Computed values

| compound | symmetry | system | functional | mean specific surface energy [J/m2] | mean direction-averaged surface stress (tensile positive) [N/m] |
|---|---|---|---|---|---|
| Cu2HgGeTe2S2 | No. 42 | (111) surface plane, Hg termination above S and, on the other side, Te termination above Cu | r2SCAN | 0.37 | 0.7 |